Calculated properties

With MACE-MPA-0 (machine-learned potential), we obtain for $\mathrm{V_{Ni}}$ (q = 0) (site 2 of 2) in ZnNi$_{6}$Mn (P4/mmm, no. 123) (32-atom cell, from the pure elements) an energy of formation of 1.45 eV. Calculations on $\mathrm{V_{Ti}}$ (q = 0) in AlPt$_{2}$Ti (P4/mmm, no. 123) (under -1% of biaxial strain in the (001) plane, 48-atom cell, from the pure elements) with PET-MAD-S 1.6 (machine-learned potential) yield an energy of formation of 1.99 eV. Calculations on $\mathrm{v_{Y}}$ (q = 0) in VY$_{6}$O$_{12}$ (R$\bar{3}$, no. 148) (38-atom cell, from the pure elements) with HSE (remark: doubtful: it includes the strain energy of another functional's geometry) yield an energy of formation of 12.58 eV. Calculations on $\mathrm{V_{Os}}$ (q = 0) in Os$_{4}$BaSb$_{12}$ skutterudite (34-atom cell, from the pure elements) with PET-OMAD-S (machine-learned potential) yield an energy of formation of 1.20 eV. With GGA-PBEsol, we obtain for a neutral Ga vacancy (site 3 of 3) in Sr2ZnGa4Al3 (P-4m2) (30-atom cell, from the pure elements) an energy of formation of 1.63 eV. With HSE, we obtain for a neutral Pd vacancy (11-fold site) in PtPd5As (P4/mmm) (28-atom cell, from the pure elements) (remark: doubtful: it includes the strain energy of another functional's geometry) an energy of formation of 1.41 eV. Calculations on a neutral Cu-on-Sc antisite (site 1 of 4) in Sc8PdCu2 (C2/m) (33-atom cell, from the pure elements) with HSE (remark: doubtful: it includes the strain energy of another functional's geometry) yield an energy of formation of 0.09 eV. Calculations on $\mathrm{H_{i}}$ (q = 0) in Cr$_{3}$B$_{2}$ (P4/mbm, no. 127) (30-atom cell, B-rich) with r2SCAN+rVV10 (remark: doubtful: it includes the strain energy of another functional's geometry) yield an energy of formation of 0.72 eV. Calculations on $\mathrm{C_{Si}}$ (q = 0) (site 4 of 4) in TiSi$_{4}$C$_{5}$ (Cm, no. 8) (30-atom cell, from the pure elements) with DFT-LDA (remark: doubtful: it includes the strain energy of another functional's geometry) yield an energy of formation of 4.06 eV. Calculations on $\mathrm{Mg_{In}}$ (q = 0) (8-fold site) in In$_{3}$RhMg$_{2}$ (Pmma, no. 51) (24-atom cell, from the pure elements) with SCAN (remark: doubtful: it includes the strain energy of another functional's geometry) yield an energy of formation of 0.24 eV. With MACE-MPA-0 (machine-learned potential), we obtain for $\mathrm{V_{Ta}}$ (q = 0) (next to 12 Co, 3 Ta and 1 W) in Co$_{8}$WNbTa$_{2}$ (P3m1, no. 156) (36-atom cell, from the pure elements) an energy of formation of 3.22 eV. With GGA-PBEsol, we obtain for $\mathrm{In_{i}}$ (q = 0) in GaIn$_{3}$P$_{4}$ (I$\bar{4}$2m, no. 121) (32-atom cell, from the pure elements) an energy of formation of 3.30 eV.